Computed values

Q: What does GGA-PBE give for a SiGe(11-20) slab (P-3m1, trigonal) (9.9-Å-thick slab passivated with hydrogen)?
A: The slab thickness between the outermost non-H nuclei is 8.004 Å and the shortest distance between non-H atoms is 2.365 Å.